Simulation summary

Within transition-state theory on r2SCAN+rVV10, the reaction As-Se + NH3 → As-NH2 + H-Se of one molecule with one As-Se bond in amorphous As2Se3 (at one 2.42 Å bond picked as typical, with the attacked As bonded to 3 Se, and the leaving Se to 2 As at an angle of 100° to the bond) (remark: not checked against measurements; a learned potential made the glass; no tunnelling or back reaction) is found to have a lg A at 900 °C (prefactor A in s⁻¹, incl. ZPVE contribution) of 12.8.
Within transition-state theory on r2SCAN+rVV10, the reaction Si-CH3 + HBr → Si-Br + CH4 of one molecule with one Si-CH3 bond in hydrogenated amorphous silicon carbide (a-SiC:H, 42 at.% H, Si₄₀C₄₄H₆₀ cell) (for one 1.88 Å bond chosen for a low-energy transition state, attacked Si bonded to 4 C, leaving C bonded to 3 H and 1 Si at 106°, 108° and 120° to that bond) (remark: not checked against measurements; the glass is a bond-switching model; no tunnelling or back reaction) is found to have a lg A at 900 °C (prefactor A in s⁻¹, incl. ZPVE contribution) of 13.1.
The reaction Ge-Se + NH3 → Ge-NH2 + H-Se of one molecule with one Ge-Se bond in GeSe₂ glass (one scissile bond of 2.4 Å selected for a low-lying transition state, with 4 Se around the target Ge and 2 Ge around the leaving Se, whose other bond is at 79° to it) was studied in transition-state theory on r2SCAN+rVV10 (remark: not checked against measurements; a learned potential made the glass; a higher saddle may lie on the way; no tunnelling or back reaction), where its lg A at 900 °C (prefactor A in s⁻¹, incl. ZPVE contribution) equals 13.6.